First-principles data

compound	symmetry	functional	enthalpy of formation [eV/atom]
Sc<sub>5</sub>YSe<sub>3</sub>S<sub>3</sub>	Cm	GGA-PBEsol	-1.9